Simulation summary

| Crystal | Theory | Remark | ΔG of adsorption at 200 °C and a pressure of 10 Pa, harmonic adsorbate model [eV] | ΔG of adsorption at 300 °C and a pressure of 10 Pa, harmonic adsorbate model [eV] | ΔG of adsorption at 400 °C and a pressure of 10 Pa, harmonic adsorbate model [eV] |
|---|---|---|---|---|---|
| CH3NH2 adsorbed on Ni-terminated δ-Ni2Si(100) (axes b < a < c) | r2SCAN+rVV10//rev-vdW-DF2 | the same calculation in rev-vdW-DF2 missed its lab check on binding energies | -0.34 | -0.10 | 0.13 |
| PF₃/CoSi₂(110) with mixed Co/Si termination | r2SCAN+rVV10//rev-vdW-DF2 | the same calculation in rev-vdW-DF2 missed its lab check on binding energies | -0.51 | -0.26 | -0.01 |
| SiCl₃N(CH₃)₂/ScSi(010) (Sc/Si-terminated, axis convention c < a < b) | optB88-vdW//rev-vdW-DF2 | the same calculation in rev-vdW-DF2 missed its lab check on binding energies; some starts fell apart, so it may be short-lived | 0.16 | 0.43 | 0.69 |
| AlCpCl2 adsorbed on Al/Co-terminated CoAl(110) | r2SCAN+rVV10//rev-vdW-DF2 | the same calculation in rev-vdW-DF2 missed its lab check on binding energies; the slab's lower magnetic state isn't used | -2.19 | -1.88 | -1.58 |
| CHCOH/Rh(211) | optB88-vdW//rev-vdW-DF2 | the same calculation in rev-vdW-DF2 missed its lab check on binding energies | -2.26 | -1.98 | -1.69 |
| cyclic C(O)CH₂CHCHCHCHCHCH adsorbed on the Cu(111) surface | optB88-vdW//rev-vdW-DF2 | the same calculation in rev-vdW-DF2 missed its lab check on binding energies | 0.26 | 0.56 | 0.84 |
| CH₃Cl on Si-terminated RhSi(011) in the MnP structure, indexed with b < a < c | rev-vdW-DF2 | this method missed its lab check on binding energies | 0.61 | 0.82 | 1.02 |
| MoO₂F₂/Mo(110) | optB88-vdW//rev-vdW-DF2 | the same calculation in rev-vdW-DF2 missed its lab check on binding energies | -2.71 | -2.43 | -2.16 |
| surface-bound SiCl₄ on silicon-terminated tetragonal WSi₂(112) | r2SCAN+rVV10//rev-vdW-DF2 | the same calculation in rev-vdW-DF2 missed its lab check on binding energies | 0.75 | 0.98 | 1.20 |
| Si-terminated IrSi(011) slab (axes b < a < c) carrying adsorbed SiCl₃F | optB88-vdW//rev-vdW-DF2 | the same calculation in rev-vdW-DF2 missed its lab check on binding energies | 0.68 | 0.92 | 1.15 |
| CH3I adsorbed on Si-terminated Mo3Si(110) | rev-vdW-DF2 | this method missed its lab check on binding energies | 0.37 | 0.59 | 0.81 |
| CpH on Ni(111) | rev-vdW-DF2 | this method missed its lab check on binding energies | -0.43 | -0.16 | 0.11 |